Crystal & Symmetry & Case & Method & Remark & Result \\
\hline
monoclinic zirconium oxide & - & chlorine replacing oxygen neighboring nitrogen replacing oxygen, charge +1, spin 1/2, on the O site with 3 Zr at a mean 2.09 Å and the O site with 3 Zr at a mean 2.09 Å, about C1 symmetry, nucleus: Zr with 5 O at 2.05 to 2.19 Å, 1 N at 2.23 Å and 1 Cl at 2.45 Å, 2.23 Å from the atom with the most spin & DD-PBE0 on HSE06 geometries & this charge is never the stable one & C$_{Q}$(⁹¹Zr) -31.1 MHz; site spin magnetisation (Voronoi-cell integration) -0.010 electrons \\
wurtzite aluminium nitride & - & nitrogen self-interstitial neighboring the nitrogen self-interstitial, charge +1, spin 1/2, about C1 symmetry, nucleus: N with 1 N at 1.40 Å and 3 Al at 1.88 to 1.93 Å, 1.4 Å from the atom with the most spin & r2SCAN on HSE06 geometries & - & quadrupolar coupling constant C$_{Q}$ for nitrogen-14 5.15 MHz; site spin magnetisation (Voronoi-cell integration) 0.058 electrons \\
monoclinic HfO2 & P21/c & N on O's site next to Sc on Hf's site, charge +1, spin 1/2, on the O site with 3 Hf at a mean 2.08 Å, about C1 symmetry, nucleus: O with 3 Hf at 2.05 to 2.11 Å, 2.72 Å from the atom with the most spin & PBEsol on HSE06 geometries & - & a$_{iso}$(¹⁷O) -8.25 MHz; anisotropic ¹⁷O hyperfine coupling constant b (A∥ = a + 2b) -6.29 MHz; ¹⁷O quadrupole coupling constant -0.72 MHz; site spin magnetisation (Voronoi-cell integration) 0.039 electrons \\
isolated platinum adatom on the (110) surface of tantalum subjected to 3% tensile biaxial strain & - & - & r2SCAN+rVV10 & the program warned about an electronic state & minimum adatom–Ta distance in the ground-state adsorption geometry 2.54 Å; adsorption height at the most stable site, measured from the clean surface's topmost atom 1.78 Å; net Bader charge at the lowest-energy adsorption site -1.10 e; abs(m$_{s}$) of the adatom from Hirshfeld partitioning, lowest-energy adsorption site 0.00 μB \\
gas-phase dissociative ionization e⁻ + Sc(OH)(OiPr)2 → Sc(OH)(OiPr) + OiPr⁺ (rearranged) + 2 e⁻ & - & - & ωB97M-V//ωB97X-D3(BJ) & not checked against measurements & thermochemical threshold at 0 K 10.51 eV \\
Cl-terminated Si$_{0.5}$Ge$_{0.5}$(100)-(2×1) (one Cl per dimer atom) & - & surface Si atom (bonded to Cl and 2 Ge, and to O of the adsorbate; 1.7 Å below the adsorbate-free surface's top heavy atom) beside reacted N2O (split into N2 (with no bond to the surface) and O (on Si)), coverage 0.82 per nm² & r2SCAN on r2SCAN+rVV10 geometries & one random arrangement of the alloy; other products may be lower & net Bader charge of the silicon atom in the ground state 1.80 e; QTAIM charge of Si in the presence of the core hole, including the hole's charge 1.20 e \\
(110) face of InAs with no preadsorbed species & - & etch step *AsH + HF(g) → F (on 1 In) + *AsH-H (HF splitting its H-F bond; once the site has reacted with 1 HF), 1.57 nm² cell & r2SCAN+rVV10 & the product is barely a minimum; charges from the smooth valence density & sum of the Bader charges of the atoms from the gas phase (products adsorbed) -0.79 e \\
cubic elemental silver & No. 225 & vacancy-mediated migration of titanium, on Ag's site, paired with a vacancy of Ag & RPBE on r2SCAN geometries & the same calculation in r2SCAN missed its lab check on differences between solutes & E$_{a}$ for diffusion, equilibrium c$_{v}$ 1.40 eV; Q at fixed vacancy concentration 0.77 eV \\